First-principles data

- cubic Ta3Re (Fm-3m): r²SCAN shear modulus of elasticity 78 GPa, modulus of elasticity 212 GPa
- tetragonal Ag2HgGeSe4 (I-4): r²SCAN mass density 6.27 g/cm3, energy relative to competing phases 1 meV/atom, atomisation energy per atom 2.78 eV atom⁻¹
- tetragonal Mg3ZrZn4 (P4/mmm): r²SCAN magnetic moment 0.0 μ_B/atom
- Hg16Cd16O31Te (Cm): r²SCAN mass density 8.69 g/cm3, energy relative to competing phases 75 meV/atom, atomisation energy per atom 2.60 eV atom⁻¹
- NiSn (P63/mmc), (11-23) surface, no spin: r²SCAN surface energy per unit area 1.3 J m⁻²
- tetragonal CuGeAs2 (I-42d): r²SCAN ΔEf 0.0 eV atom⁻¹
- wurtzite-stannite copper cadmium germanium sulfide, start: HSE06: GW (G0W0@HSE06) calculated VBM–CBM gap 1.6 eV [expt.: band gap = 2.0 eV (wurtz-stannite, 300 K, average or recommended value)]
- monoclinic Na2ZnRhO4 (P2/c): r²SCAN me* 8.83 m₀
- rhombohedral PbMgO3 (R-3): HSE calculated Eg^dir 2.77 eV, calculated fundamental gap including spin–orbit effects 2.55 eV, mass density 7.68 g/cm3, energy relative to competing phases 22 meV/atom
- cubic Pa15HfN16 (Im-3m): r²SCAN average volume per atom 15 Å3/atom
- Nd8YCr7O24 (P-1), (02-3) surface: r2SCAN+U (remark: 4f levels left out) ionization energy 5.0 eV
- cubic TaGe (P2_13): r²SCAN ΔEf -0.3 eV atom⁻¹
- cubic Ca3Rh4Sn4 (110) surface (I-43m): r²SCAN E_vac − EF 3.5 eV
- orthorhombic SrZnSnSe4 (Ama2): r²SCAN ΔEf -1.1 eV atom⁻¹
- chalcopyrite CuBSe2 (I-42d): TASK TASK-calculated energy separation between the lowest direct gap and the fundamental gap 0.00 eV
- monoclinic RbAg3S2 (C2/m): r²SCAN magnetic moment 0.0 μ_B/atom
- cubic TiCu3 (Fm-3m): r2SCAN+rVV10 average volume per atom 12 Å3/atom
- rhombohedral Sc2Ni3Ir (21-31) surface (R-3m), without spin polarization: r²SCAN E_vac − EF 3.6 eV
- TbRhSb (Pnma), neutral Sb vacancy: r2SCAN+rVV10 (remark: 4f moments left out) net magnetic moment of the vacancy supercell relative to the pristine supercell 0.00 μB
- Cu8Ga7AsO16 (C2/m), (130) surface: r²SCAN surface energy per unit area 0.7 J m⁻²
- orthorhombic SiTe (silicon monotelluride) (Pnma): r2SCAN+D4 average volume per atom 27 Å3/atom
- monoclinic Zn2Sn2Sb3As (C2): r²SCAN magnetic moment 0.0 μ_B/atom
- monoclinic La2AlGe2 (C2/c): r²SCAN B0 71 GPa
- tetragonal Rb2HgO2 (I4/mmm): HSE calculated Eg^dir 3.70 eV
- tetragonal Co2MnGe (P4/mmm): r²SCAN mass density 8.79 g/cm3, energy relative to competing phases 72 meV/atom, atomisation energy per atom 4.34 eV atom⁻¹, total density of states (TDOS) at EF 0.32 per eV per atom
- C15b Laves phase CaMgNi4 (311) surface: r²SCAN surface energy per unit area 1.5 J m⁻²
- monoclinic Mg2Ni3O8 (C2/m): HSEsol average volume per atom 9 Å3/atom
- orthorhombic K3TaTe2Se2 (Fmm2): r2SCAN+rVV10 B0 17 GPa
- monoclinic Ta44MnB90 (C2/m): r²SCAN ΔEf -0.7 eV atom⁻¹
- orthorhombic Sc5Te2 (Cmcm): GGA-PBEsol mass density 5.13 g/cm3, energy relative to competing phases 28 meV/atom, total density of states (TDOS) at EF 1.06 per eV per atom
- ThCd3 (P63/mmc), (11-20) surface: r²SCAN surface energy per unit area 1.0 J m⁻²
- orthorhombic Ag2BeSiO4 (Pca2_1): a calculation of effective masses (r2SCAN on HSE06's structure, without spin-orbit coupling) splitting between the top two valence bands at the VBM 0.16 eV